First-principles data

triclinic LaGeP$_{2}$ (space group P$\bar{1}$) | r²SCAN+rVV10 | formation enthalpy -0.9 eV atom⁻¹
MnAl3 (space group I4/mmm), (213) surface | DFT (r2SCAN) | E$_{surf}$ 1.2 J m⁻²
orthorhombic Ti$_{3}$Ag$_{2}$Ge$_{3}$ (space group Cmcm) | DFT (r2SCAN) | mass per unit volume 7.25 g/cm^3 | formation energy with respect to competing phases 68 meV per atom | atomization energy per atom 4.36 eV atom⁻¹ | N(E$_{F}$) 0.41 per eV per atom
Lu2RuO5 (space group P63/mmc) | DFT (r2SCAN) | calculated bandgap energy 0.8 eV
monoclinic Ni(SCN)$_{2}$ (space group C2/m) | r²SCAN+rVV10 | mass per unit volume 2.66 g/cm^3 | formation energy with respect to competing phases 313 meV per atom | atomization energy per atom 5.05 eV atom⁻¹
TiO2(CO2) (space group R-3m) | r²SCAN+rVV10 | cell volume per atom 13 A^3/atom
monoclinic Y$_{2}$FeS$_{5}$ (space group P2$_{1}$/c) | HSE06+D3 | formation enthalpy -1.7 eV atom⁻¹
trigonal HfTi$_{8}$PbSi$_{2}$C$_{6}$ (space group P3m1) | DFT (r2SCAN) | shear strain at peak stress 2 % | τ$_{ideal}$ on (001) along [100] 1.8 GPa
tetragonal Li$_{2}$Ba$_{2}$O$_{3}$ (space group I4/mmm) | GW (G0W0 from HSE06) | calculated bandgap energy 4.4 eV
hexagonal TiMnSi (space group P$\bar{6}$2m) | DFT (r2SCAN) | shear modulus 89 GPa | tensile modulus 215 GPa
tetragonal Zn$_{2}$Ti$_{3}$O$_{8}$ (space group P$\bar{4}$) | a fit to the RPA's screening (on r²SCAN's bands) | inverse screening length 1.29 Å⁻¹
triclinic Ga$_{2}$SnVO$_{4}$ (space group P$\bar{1}$) | r²SCAN+U+rVV10 | mass per unit volume 6.07 g/cm^3 | formation energy with respect to competing phases 67 meV per atom | N(E$_{F}$) 0.08 per eV per atom